Compound & Space group & Method & Net magnetic moment [μB per atom] \\
\hline
Ta$_{3}$N$_{3}$SeS$_{2}$ & P$\bar{3}$1m & B3LYP & 0.00 \\